Crystal  Space group  Method  Remark  Result
NbNi2Te3  P21/m, monoclinic  r2SCAN+rVV10  -  mean net atomic charge of Ni from Bader analysis -0.14 e; mean net atomic charge of Nb from Bader analysis 1.27 e; mean net atomic charge of Te from Bader analysis -0.33 e
Ti2NbMo2  R-3m, rhombohedral  DFT (r2SCAN)  -  ε_2^inter(3 eV) 22; ε_2^inter(5 eV) 12
Zr2Ru  P4/mmm, tetragonal  DFT (r2SCAN)  metallic, and in good metals electrons carry most of the heat  B/G ratio 2.03; longitudinal sound velocity 5.33 km s⁻¹; transverse sound velocity 2.91 km s⁻¹; average elastic wave velocity v_m 3.24 km s⁻¹; Debye characteristic temperature 361 K; theoretical minimum κ_L 0.87 W/(m·K)
ordered La2Sn0.5Si0.5  P21/m, monoclinic  DFT (r2SCAN)  -  product of resistivity and electron mean free path along the least favourable axis 34.2 ×10⁻¹⁶ Ω m²
CuZn4Al  Fmmm, orthorhombic  DFT (r2SCAN)  -  mean net atomic charge of Cu from Bader analysis -1.15 e; mean net atomic charge of Zn from Bader analysis -0.05 e; mean net atomic charge of Al from Bader analysis 1.36 e
Ca3CoMnO6  C2/c  r2SCAN+U  -  pressure derivative of the band gap 8.2 meV/GPa; theoretical volume deformation potential of the band gap a_V -1.11 eV; theoretical dE_g^dir/d ln V -1.26 eV; fractional change in magnetic moment per fractional change in volume 0.26; bulk modulus of elasticity 135 GPa
AmZnPO  R-3m  hybrid DFT (HSE06)  -  theoretical bandgap 0.45 eV
Zr3RuCu2  P4/mmm, tetragonal  DFT (r2SCAN)  -  abs(C_Q) for Cu 5.75 MHz; highest-frequency Cu NQR line 2.88 MHz